Calculated properties

FeNi₇B₄ in Cmm2, orthorhombic (+4.5% shear strain between [001] and [010]) was studied in PBEsol, where its average DOS within approximately ±0.4 eV of the Fermi level equals 0.703 states/eV per atom, its spin polarization around the Fermi energy equals -10.79 %, its largest atomic spin magnetic moment equals 1.618 Bohr magnetons, its strain-induced change in total energy equals 5.785 meV atom⁻¹ and its shear stress τ equals 4.813 GPa.